DFT results

Calculations on an O atom (bonded to 1 Ga and 3 Zn; 3.23 Å from the defect) at an O vacancy (charge +2; the missing O was bonded to 2 In and 2 Zn; nearest metals In at 2.2 Å, In at 2.4 Å, Zn at 2.7 Å, Zn at 2.9 Å and Zn at 3.1 Å) in InGaZnO4 (amorphous, quench rate = 270 K/ps) with r2SCAN (remark: such values missed their lab check; a learned potential made the glass) yield a ¹⁷O QCC (C_Q) of 2.68 MHz and an EFG tensor asymmetry of 0.68.